Calculated properties

r2SCAN gives monoclinic Mg4Cu2Zn3 in C2/m an avg. Bader vol. (Mg) of 7.2 Å^3, an avg. Bader vol. (Cu) of 24.4 Å^3 and an avg. Bader vol. (Zn) of 24.4 Å^3.

r2SCAN gives Mg4ZrPd5 in P4/mmm a mean Bader charge on magnesium atoms of 1.58 e, a mean Bader charge on zirconium atoms of 1.46 e and a mean Bader charge on palladium atoms of -1.56 e.

r2SCAN gives orthorhombic La2Ag2Sn3 in Cmcm a calculated E_gap with SO coupling of 0.00 eV.

r2SCAN predicts that rhombohedral La2Zn12Al5 in R-3m has a cell volume per atom of 16.8 Å^3/atom.

r2SCAN gives monoclinic Tm5Co4Si14 in P2_1/c an avg. Bader vol. (Tm) of 14.3 Å^3, an avg. Bader vol. (Co) of 13.3 Å^3 and an avg. Bader vol. (Si) of 16.8 Å^3.

HSE06 predicts that monoclinic Ba2AmTaO6 in C2/m has a calculated min. direct gap of 3.16 eV.

r²SCAN+rVV10 gives Ba2MgAs2 in Cmc21 a m*_h,a of 0.36 mₑ, an effective mass of holes in the b direction of 1.2 mₑ and a hole effective mass along the c axis of 1.4 mₑ.

HSE06 predicts that tetragonal Cs2Hg2GeBr4 in I4/mmm has a calculated bandgap of 0.24 eV.

r²SCAN+rVV10 gives monoclinic MnS6Br2 in C2/m a S–S nearest-neighbor distance of 2.07 Å, a NN Mn–S separation of 2.60 Å and a NN Mn–Br separation of 2.66 Å.

r²SCAN+U gives triclinic GdMgFe2O6 in P1 a heat of formation of -2.36 eV per atom.

r²SCAN+U+rVV10 shifted to the HSE06 gap predicts that triclinic CsMnGe2Br8 in P-1 has a refractive index at 589 nm nearly normal to the bc plane of 1.81, a real part of the refractive index at 589 nm with the electric field 44° off the b axis of 1.93 and a refractive index at 45° from [001] at a wavelength of 589 nm of 2.05.

r2SCAN predicts that orthorhombic La5Co2Al2 in Pbam has a DOS(E_F) of 0.63 per eV per atom.

HSE06 gives tetragonal Rb2MgNiF6 in P4/mmm a largest magnitude of the magnetisation integrated over one Ni-centred atomic sphere of 1.77 μ_B.

r2SCAN gives tetragonal MnCoSi2 in P4/mmm (remark: metallic, and in good metals electrons carry most of the heat) a B/G ratio of 1.98, a v_l of 7.87 km s⁻¹, a shear wave velocity of 4.32 km s⁻¹, a mean acoustic wave velocity of 4.82 km s⁻¹, a Debye characteristic temperature of 658 K and a minimum lattice thermal conductivity κ_min of 1.9 W m-1 K-1.

r²SCAN+rVV10 gives monoclinic CaHI2 in C2/m a conduction-band effective mass at 2° from the c axis of 0.65 mₑ, an electron mass parallel to the b-axis of 0.79 mₑ and a m_e* (2° from a*) of 9.7 mₑ.

r2SCAN gives rhombohedral SrAu9In2 in R-3m an unscreened Drude plasma frequency ħω_p of 4.60 eV, a minimum principal-axis bare plasma energy ħω_p,min of 4.33 eV, a plasmonic quality factor −ε_1/ε_2 at 633 nm of 0.62, a percentage of solar radiation absorbed by an opaque slab of 32 %, a luminous transmittance of a 10 nm thick film of 31 % and a bandwidth of hyperbolic dispersion of 0.00 eV.